Crystal  Space group  System  Theory  Density of states within about 0.2 eV of the Fermi energy [states/eV per atom]  Total energy per atom referenced to zero strain [meV atom⁻¹]  Direction-averaged in-plane stress σ_ip (positive for tension) [GPa]
orthorhombic Mo5Ta3  Imm2  (100) biaxial strain, ε = +1%  PBEsol  0.501  4.795  4.899